CoB (space group Pnma), (001) surface, 7.8 Å film; DFT-PBEsol; workfunction 5.16 eV
tetragonal AgTi2 (space group I4/mmm, tetragonal), (001) surface, 17.9 Å thick film; DFT (LDA); mean nearest-neighbor separation 2.782 Å; film thickness (nucleus to nucleus) 15.70 Å; shortest interatomic distance d_min 2.738 Å